{"compound": "C5H13Cl3N2Cd", "space_group": "P21", "system": "on the lattice of C5H13Cl3N2Zn", "method": "HLE17", "directional harmonic mean hole mass ⟨1/m_h*⟩⁻¹ [m₀]": 3.914}
{"compound": "LiAuH₂S₂", "space_group": "Pm", "method": "r2SCAN", "directional harmonic mean hole mass ⟨1/m_h*⟩⁻¹ [m₀]": 0.376}
{"compound": "Ta7Mo", "space_group": "I4/mmm", "method": "r2SCAN", "a-axis length [Å]": 4.648, "unit-cell parameter c [Å]": 13.14, "volumetric mass density [g/cm³]": 15.94, "mean NN distance [Å]": 2.830}
{"compound": "Ti₃MoPd₂", "space_group": "P-3m1", "system": "pressure: 4 GPa", "method": "EAM (force field)", "average volume per atom [Å³/atom]": 16}
{"compound": "Sc₃Sb₂Bi", "space_group": "P6₃/mmc", "method": "PBEsol", "average volume per atom [Å³/atom]": 25}
{"compound": "Co₂NiSi₂", "space_group": "P3m1", "method": "PBEsol", "average volume per atom [Å³/atom]": 12}
{"compound": "Ga₂B₂N₃As", "space_group": "P3m1", "method": "r2SCAN", "calculated energy gap [eV]": 0.0}
{"compound": "Y₂S₃", "space_group": "Fddd", "method": "PBEsol", "strong-absorption edge at α = 10 × 10⁴ cm⁻¹ [eV]": 2.467, "reflectance R at λ = 589 nm [%]": 26.66, "n at 589 nm": 3.134, "extinction coefficient at 589 nm": 0.034, "n at 193 nm": 2.270, "extinction coefficient at 193 nm": 1.760, "measured": "Y2S3 (P21/m): refractive index 2.61 (at 589 nm, only one index listed)"}
{"compound": "Sc₂YSe", "space_group": "R3m", "method": "PBEsol", "average volume per atom [Å³/atom]": 24}
{"compound": "SnSe₂", "space_group": "Pa-3", "method": "rVV10", "remark": "doubtful", "electronic density of states near the Fermi level (within about 0.4 eV) [states/eV per atom]": 0.502}
{"compound": "CrPTe3", "space_group": "C2/m", "method": "r2SCAN", "remark": "doubtful: it includes the strain energy of another functional's geometry", "formation enthalpy [eV/atom]": -0.1}
{"compound": "CO₂ phase I", "system": "under uniaxial strain of +1.5% in the [110] direction", "method": "PET-OMat-S+D3(BJ) (machine-learned potential)", "strain energy per atom [meV/atom]": 0.057, "uniaxial normal stress (compression negative) [GPa]": 0.093}
{"compound": "ordered CuBS₀.₅Se₁.₅", "space_group": "Pc", "method": "MACE-MPA-0+D3(BJ) (machine-learned potential)", "formation enthalpy [eV/atom]": -0.2}
{"compound": "HfMn₂Al₅", "space_group": "I4/mmm", "method": "PBEsol", "electronic density of states near the Fermi level (within about 0.4 eV) [states/eV per atom]": 0.432, "maximum site-projected spin moment [Bohr magnetons]": 2.172, "magneto-crystalline anisotropy energy per atom (positive values indicate an easy axis) [meV/atom]": 0.054, "magnetocrystalline anisotropy constant K (K > 0 for an easy axis) [MJ/m³]": 0.586, "μ_orb of the most magnetic element [Bohr magnetons]": 0.028}
{"compound": "MoNi₉As₂", "space_group": "P4/mmm", "method": "PBEsol+DMFT", "maximum long-time d-shell magnetic moment in the paramagnetic phase [Bohr magnetons]": 0.310, "largest instantaneous d-shell moment m_inst [Bohr magnetons]": 1.801, "quasiparticle mass enhancement factor m*/m_b": 1.472}
{"compound": "Ge₅Si₈C", "space_group": "R3m", "method": "r²SCAN+rVV10", "electronic density of states near the Fermi level (within about 0.4 eV) [states/eV per atom]": 0.055}
{"compound": "FeB-type MnB", "system": "under biaxial strain of -0.75% in the (010) plane", "method": "LDA", "magnetization M [Bohr magnetons per atom]": 0.8, "measured": "unstrained MnB (Pnma): saturation moment per atom 0.96 μB (0 K)"}
{"compound": "LaCo₆As₂", "space_group": "P4/mmm", "method": "BEEF-vdW", "magnetization M [Bohr magnetons per atom]": 1.0}
{"compound": "CuPt-ordered GaP₀.₅As₀.₅", "system": "pressure: 0.5 GPa", "method": "r2SCAN", "lowest optical-branch frequency at the BZ center (negative for an imaginary mode) [cm^-1]": 74.32}
{"compound": "ordered Cd₀.₂₅Zn₀.₇₅S₀.₇₅Se₀.₂₅", "space_group": "P3m1", "method": "PBEsol", "average volume per atom [Å³/atom]": 21}
{"compound": "Fe₂Co₃Al", "space_group": "C2/m", "method": "PBEsol", "average Al-site bond length (14 nearest neighbors) [Å]": 2.594}
{"compound": "RbAgSiCl₆", "space_group": "P312", "system": "pressure: 4 GPa", "method": "LDA", "calculated energy gap [eV]": 2.4}
{"compound": "KInSe₂", "space_group": "R-3m", "method": "HSE06", "θ_D from the mean sound velocity [K]": 230.9}
{"compound": "LaPt₂GeSb", "space_group": "P4/nmm", "method": "OFR2", "electronic density of states near the Fermi level (within about 0.2 eV) [states/eV per atom]": 0.382}